First-principles data

| Formula | Space group | System | Functional | Remark | Result |
|---|---|---|---|---|---|
| Ga3AlP2As2 | Cmm2 | neutral gallium antisite on the arsenic site, 32 atoms/cell | LDA | doubtful | net magnetic moment of the simulation cell (spin only) 0.070 μB |
| Rb3OI | P63/mmc | neutral rubidium monovacancy, 30 atoms/cell | r2SCAN | - | net magnetic moment of the simulation cell (spin only) 1 μB; highest spin magnetic moment among all atomic sites 0.349 μB |
| K2Pb2O3 | I213 | bismuth replacing lead, 1 of 8 replaced | SCAN | doubtful | net magnetic moment of the simulation cell (spin only) 0.481 μB; highest spin magnetic moment among all atomic sites 0.102 μB |
| In3PAs2 | P21 | neutral arsenic monovacancy (site 2 of 2), 24 atoms/cell | PBEsol | doubtful: the moment doesn't fit the electron count, so bands are partly filled on this k-mesh | net magnetic moment of the simulation cell (spin only) 0.632 μB; highest spin magnetic moment among all atomic sites 0.078 μB |
| Mg2Cr3GaS8 | R-3m | neutral Mg-on-Cr antisite, 28-atom cell | r2SCAN | not the ground state | net magnetic moment of the simulation cell (spin only) 14 μB; highest spin magnetic moment among all atomic sites 2.888 μB |
| Mg2Cd4S3Se3 | P2/m | arsenic replacing selenium (next to 2 Cd and 4 Mg), 1 of 6 replaced | PBEsol | doubtful | net magnetic moment of the simulation cell (spin only) 0.255 μB; highest spin magnetic moment among all atomic sites 0.064 μB |
| PH4Br | P4/nmm | neutral H vacancy, 48-atom cell | vdW-DF-cx | - | net magnetic moment of the simulation cell (spin only) 0.999 μB; highest spin magnetic moment among all atomic sites 0.280 μB |
| Al2O3 (aluminum oxide) | P63/mmc | neutral aluminum monovacancy (5-fold site), 40 atoms/cell | GAM | - | net magnetic moment of the simulation cell (spin only) 3 μB; highest spin magnetic moment among all atomic sites 0.434 μB |
| CaBi2ZrO6 | R3 | neutral bismuth monovacancy (site 1 of 2), 30 atoms/cell | r²SCAN+rVV10 | - | net magnetic moment of the simulation cell (spin only) 1 μB; highest spin magnetic moment among all atomic sites 0.295 μB |
| Sr2SnO4 | P42/ncm | Na substituting for Sn, 1 in 4 | PBEsol+SOC | - | net magnetic moment of the simulation cell (spin only) 3.004 μB; highest spin magnetic moment among all atomic sites 0.516 μB; magnitude of the largest atomic orbital magnetic moment 0.007 μB |
| alpha-copper(II) pyroarsenate | - | nitrogen replacing oxygen (site 1 of 4), 1 of 28 replaced | r2SCAN | not the ground state | net magnetic moment of the simulation cell (spin only) 8.96 μB; highest spin magnetic moment among all atomic sites 0.800 μB |
| BaCu3O4 | Cmmm | In substituting for Cu (site 2 of 2), 1 in 12 | BEEF-vdW | doubtful: the moment doesn't fit the electron count, so bands are partly filled on this k-mesh | net magnetic moment of the simulation cell (spin only) 3.381 μB; highest spin magnetic moment among all atomic sites 0.413 μB |
| LiCa2NTe | P4/mmm | neutral lithium monovacancy, 30 atoms/cell | r2SCAN | doubtful | net magnetic moment of the simulation cell (spin only) 0.111 μB; highest spin magnetic moment among all atomic sites 0.037 μB |
| CuZn2AlS4 | I-42m | Pb substituting for Al, 1 in 5 | r2SCAN | - | net magnetic moment of the simulation cell (spin only) 1 μB; highest spin magnetic moment among all atomic sites 0.131 μB |
| CaPtF6 (calcium hexafluoroplatinate) | R-3 | lutetium replacing calcium, 1 of 4 replaced | r2SCAN | - | net magnetic moment of the simulation cell (spin only) 1 μB; highest spin magnetic moment among all atomic sites 0.216 μB |
| Sc4In3N7 | Imm2 | carbon replacing nitrogen (site 3 of 7), 1 of 14 replaced | PBEsol | doubtful: the moment doesn't fit the electron count, so bands are partly filled on this k-mesh | net magnetic moment of the simulation cell (spin only) 0.570 μB; highest spin magnetic moment among all atomic sites 0.181 μB |
| Cd2HgZn3S6 | P3m1 | indium replacing zinc (site 1 of 3), 1 of 12 replaced | PBEsol | doubtful: the moment doesn't fit the electron count, so bands are partly filled on this k-mesh | net magnetic moment of the simulation cell (spin only) 0.555 μB; highest spin magnetic moment among all atomic sites 0.071 μB |
| Li2ZnGeS4 | Pc | bismuth replacing germanium, 1 of 4 replaced | LDA | - | net magnetic moment of the simulation cell (spin only) 1 μB; highest spin magnetic moment among all atomic sites 0.119 μB |
| MnSb4Se7 | C2/m | S substituting for Se (next to 1 Mn and 3 Sb), 1 in 21 | HSE06 | not the ground state | net magnetic moment of the simulation cell (spin only) 15 μB; highest spin magnetic moment among all atomic sites 4.486 μB |
| CoAu2In2 | P3m1 | - | HSE06 | doubtful | net magnetic moment of the simulation cell (spin only) 12.21 μB |
| RhCo2Ni3Al6 | P4mm | iron replacing rhodium, 1 of 4 replaced | r2SCAN | doubtful | net magnetic moment of the simulation cell (spin only) 6.137 μB |
| Cs3SbTe3 | R3m | zinc replacing antimony, 1 of 4 replaced | r²SCAN+rVV10 | - | net magnetic moment of the simulation cell (spin only) 1 μB; highest spin magnetic moment among all atomic sites 0.109 μB |
| Ti3IrCo2 | P4/mmm | neutral C interstitial, 24-atom cell | r2SCAN | doubtful | net magnetic moment of the simulation cell (spin only) 7.591 μB |
| MnP4 | Cc | Sn substituting for P (site 8 of 8), 1 in 32 | PBEsol | doubtful: the moment doesn't fit the electron count, so bands are partly filled on this k-mesh | net magnetic moment of the simulation cell (spin only) 0.774 μB; highest spin magnetic moment among all atomic sites 0.207 μB |